Fe3Ni4Ir (C2/m) by DFT (r2SCAN) → net magnetization 1.56 T, spin polarization P at the Fermi energy -38 %
SrPdAsO6 (P312) by DFT (r2SCAN) → net magnetization 0.098 T, spin polarization P at the Fermi energy -98 %